First-principles data

## structurally reorganized variant of NH2- and NH-bearing amorphous Si3N4, recoil ejection of Si(NH2) from the surface, kick along the outward normal to the group Si(NH2) as a whole, which has 3 Si-N bonds to the surface and whose Si lies 2.25 Å below the highest atom, 1.16 nm² cell at 0 K, one trajectory after a recoil of 15.18 eV, the departing fragment being the kicked atoms with any ligands that hung on them, less any that have broken away
r2SCAN molecular dynamics results
remark: a learned potential made the glass
out-of-plane kinetic energy of the departing fragment at 6.63 fs: 12.45 eV
out-of-plane kinetic energy of the departing fragment at 14.79 fs: 7.36 eV
out-of-plane kinetic energy of the departing fragment at 24.56 fs: 3.28 eV
out-of-plane kinetic energy of the departing fragment at 43.01 fs: 1.05 eV
out-of-plane kinetic energy of the departing fragment at 70.24 fs: 0.59 eV
out-of-plane kinetic energy of the departing fragment at 97.23 fs: 0.58 eV

## ordered Hf0.5Zr0.5O2 (Pc), nearest-neighbor V_Hf–Ta_Hf pair, polar orthorhombic phase, Hf and Zr in alternate (001) planes, charge -3
r²SCAN results
remark: such values missed their lab check
O 1s binding energy shift relative to defect-free bulk in the initial-state approximation (single atom 4.9 Å from the defect centre): -0.38 eV

## amorphous HfO2 after 2.5 per nm² O-to-2 Cl replacements on the bare surface, recoil ejection of HfCl from the surface, kick along the outward normal to the group HfCl as a whole with ligands that it shared with its neighbours, which has 3 Hf-O, 3 Hf-Cl and 1 Cl-Hf bonds to the surface and whose Hf lies 3.63 Å below the highest atom, 1.19 nm² cell at 0 K, one trajectory after a recoil of 19.79 eV, the departing fragment being the kicked atoms with any ligands that hung on them, less any that have broken away
r2SCAN molecular dynamics results
remark: may be off, as the trajectory didn't conserve energy well; a learned potential made the glass
restoring force on the departing fragment at 130.42 fs: 1.23 eV/Å
restoring force on the departing fragment at 163.42 fs: 3.68 eV/Å
restoring force on the departing fragment at 211.41 fs: -2.46 eV/Å
restoring force on the departing fragment at 256.41 fs: 2.49 eV/Å
restoring force on the departing fragment at 315.03 fs: -3.32 eV/Å
restoring force on the departing fragment at 361.02 fs: 0.56 eV/Å

## aqueous [Co(C10H12N2O8)]⁻, octahedral, singlet, ligand bound by 2 amine N and 4 carboxyl O; ligand, in any protonation state: ethylenediaminetetraacetate
ωB97M-V/SMD//B3LYP-D4 with no outer waters results
E_HOMO: -10.208 eV
ε_LUMO (orbital may be diffuse): 0.334 eV
continuum solvation free energy ΔG_solv: -351.2 kJ mol⁻¹
dipole moment about the center of mass: 21.99 D

## fluorinated β-Ga2O3 (010) surface with an F coverage of 11.6 nm⁻², reaction Ga(CF3COO)3* → Ga vacancy + Ga(CF3COO)3(g) at a top Ga atom (originally bonded to 3 F and 2 O), 1.37 nm² cell
RPBE//r2SCAN+rVV10 results
remark: not checked against measurements; a state may be metastable; the surface is metastable, as it has a lower form
etch product desorption energy: 1.03 eV

## adsorbed CHOH on Mo(110) with preadsorbed (CH3)3CN at 2.9 per nm², 1.75 nm² cell
rev-vdW-DF2 results
remark: this method missed its lab check on clean surfaces
ΔE_f (vs. CH4(g), H2O(g), H2(g)): 1.18 eV

## hydroxylated hexagonal La2O3(0001), with 10.0 OH per nm², surface O atom (bonded to H and 3 La, and to Hf of the adsorbate; donating an H bond to N; 0.2 Å below the adsorbate-free surface's top heavy atom) beside the adsorbed product of the step O-Hf(NEtMe)3* + H2O → O-Hf(NEtMe)2(OH)* + HNEtMe (earlier: Hf(NEtMe)4 binds at O-H and loses NEtMe as HNEtMe), coverage 0.83 per nm²
r2SCAN on r2SCAN+rVV10 geometries results
remark: one of several forms of this termination; the surface is metastable, as it has a lower form; the product may have lower forms
atoms-in-molecules (AIM) charge on O in the ground state: -1.39 e

## wurtzite gallium nitride, point defect Mn_Ga, charge +1, spin 3/2, about Cs symmetry, nucleus: Ga with 4 N at 1.93 to 1.95 Å, 3.23 Å from the atom with the most spin, mean of 2 alike
r2SCAN on HSE06 geometries results
⁶⁹Ga quadrupolar coupling constant C_Q: 7.15 MHz
site spin magnetisation (Voronoi-cell integration): 0.015 electrons

## wurtzite AlN (P63mc), C on N's site next to Si on Al's site, charge +1, spin 1/2, about Cs symmetry, nucleus: N with 4 Al at 1.87 to 1.93 Å, 3.07 Å from the atom with the most spin
r2SCAN on HSE06 geometries results
remark: in a test radical the isotropic part was over 25% off the all-electron value
isotropic hyperfine parameter A_iso of ¹⁴N: 8.20 MHz
axial part b of the ¹⁴N hyperfine interaction (A∥ = a_iso + 2b): 3.81 MHz

## θ-alumina (C2/m), nearest-neighbor Mg_Al–Ga_Al pair, charge +1, spin 1, on the Al site with 4 O at a mean 1.77 Å and the Al site with 6 O at a mean 1.93 Å, about C1 symmetry, nucleus: O with 3 Al at 1.77 to 1.87 Å, 5.03 Å from the atom with the most spin
r2SCAN on HSE06 geometries results
¹⁷O quadrupole coupling constant: 3.17 MHz
site spin magnetisation (Voronoi-cell integration): 0.076 electrons

## monolayer Sn2SSe in the SnS structure, Sn and S on top, Sn and Se at the bottom, in a form with the polar displacement along the diagonal, on its own relaxed lattice
DFT-LDA results
remark: not checked against measurements
energy difference ΔE relative to the polar phase: 2.56 meV per 4-atom cell

## clean Rh(111), band of the symmetric Si-C stretch of CH3 bonded to Si (one mode per cell) at the reacting site after the step SiMe3(NMe2) → SiMe3* + NMe2*, 1.0 nm² cell
rev-vdW-DF2 results
remark: not checked against measurements; the product may have lower forms
per-cell infrared absorption intensity for light polarized normal to the surface: 6.0 km/mol

## formation of Mo(NH2)2I4 from MoI4 and N2H4 by gas-phase oxidative addition
r2SCAN-D4//ωB97X-D3(BJ) results
remark: the same calculation in ωB97M-V missed its lab check on activation energies; DFT didn't confirm the whole path; spin-contaminated
enthalpy of the singlet transition state for step 1 of 2 relative to the separated reactants at 298 K: 7.6 kJ mol⁻¹

## the aqueous cleavage of the Hf-O bond of Hf(OH)3-OHf(OH)3 (a cluster model of HfO2) by H2O2 (keeping its O-O bond), 3 further explicit waters, etchant at 1 mol/L, a path on which the metal first binds the new group
ωB97M-V/SMD//B3LYP-D4 results
remark: this method missed its lab check; includes the metal's uptake of water; the metal may hold too few waters; forms with a further bridge, which can be much lower, were left out
free energy of the product complex with respect to the isolated reactants at 25 °C: -87.3 kJ mol⁻¹

## Ti(CH3)Cl3 adsorbed on Al-terminated γ-TiAl(110) precovered with 3.7 CH3CH(CH2)CH3 per nm², 1.37 nm² cell
rev-vdW-DF2 results
remark: the layer rearranges into a higher form than its reference, and a lower one may exist; may include a further rebuilding of the surface
net Bader charge of the adsorbate: -1.64 e
adsorption-induced work function change: 0.40 eV
harmonic ν_max of the adsorbate: 3054 1/cm

## baddeleyite (zirconia), nearest-neighbor V_O–Ga_Zr pair, charge 0, spin 1/2, on the O site with 3 Zr at a mean 2.09 Å, about C1 symmetry, nucleus: Zr with 7 O at 2.06 to 2.29 Å, 3.4 Å from the atom with the most spin
HSE results
remark: hardly checked against measurements for such a metal; this charge is never the stable one; much of the isotropic part may be the PAW potential's error; the isotropic part is numerically unsure by about 3 MHz; the orbital term is left out, and may be large; the isotropic part lacks core polarization
⁹¹Zr isotropic hyperfine coupling constant: -9.69 MHz